Computed values

With r2SCAN-D4/SMD//B3LYP-D4, we obtain for In–As bond cleavage in In(OH)2(H2O)-AsH2 (a cluster model of InAs) by HBr in aqueous solution (with 3 extra waters treated explicitly, 1 mol L⁻¹ preassembled etchant, metal first coordinates the incoming group) (remark: this method missed its lab check; includes the metal's uptake of water; the metal may hold too few waters) a relative Gibbs energy of the post-reaction complex (25 °C, separated reactants as zero) of -13.3 kJ/mol.
Calculations on the aqueous cleavage of the Ga-O bond of Ga(OH)2(H2O)-OIn(OH)2(H2O) (a cluster model of an oxide of In, Ga, Zn or Sn, such as IGZO or ITO) by oxalic acid (extra explicit waters: 3, etchant: 1 M, path: new group binds to the metal first) with PBE0-D3(BJ)/SMD//B3LYP-D4 (remark: this method missed its lab check; includes the metal's uptake of water; the metal may hold too few waters; forms with a further bridge, which can be much lower, were left out) yield a relative Gibbs energy of the post-reaction complex (25 °C, separated reactants as zero) of -31.8 kJ/mol.
With ωB97M-V/SMD//B3LYP-D4, we obtain for HF-induced Si–C bond scission in SiF3–CH3 (low-k OSG cluster model) in water (microsolvated by 6 extra waters, 1 mol/L etchant, associative route) (remark: this method missed its lab check) a relative Gibbs energy of the post-reaction complex (25 °C, separated reactants as zero) of -81.4 kJ/mol.
With ωB97M-V/C-PCM//B3LYP-D4, we obtain for the aqueous cleavage of the Ge-Si bond of Ge(GeH3)2(OH)-SiH3 (a cluster model of SiGe) by OH⁻ (3 further explicit waters, etchant at 1 mol/L, associative path) (remark: this method missed its lab check) a relative Gibbs energy of the post-reaction complex (25 °C, separated reactants as zero) of 2.7 kJ/mol.